First-principles data

Ba₃CaRu₂O₉ (P3̄m1, no. 164), Fe_Ru center, 25% Fe; PBEsol (remark: doubtful: a missing or small moment may come from starting with too little spin, or none); spin polarisation near the Fermi level: -2.36 %
CoCu3Ni (Cm); r²SCAN; spin polarisation near the Fermi level: -48.50 %; shear modulus (Hill average): 61.39 GPa; Young's modulus (Hill average): 164.8 GPa; largest spin moment on one atom: 1.943 μB; Poisson's ratio (Hill average): 0.343; longitudinal speed of sound in a polycrystal: 5.306 km/s
silver, Fe_Ag center, 1 in 27; WC; spin polarisation near the Fermi level: -28.79 %; net spin moment of the cell: 3.433 μB; largest spin moment on one atom: 3.210 μB
Ti₄CoZn₃ (P4/mmm, no. 123), Co_Zn⁰ center (next to 8 Ti and 6 Zn), 32-atom cell; r²SCAN (remark: doubtful); spin polarisation near the Fermi level: 36.37 %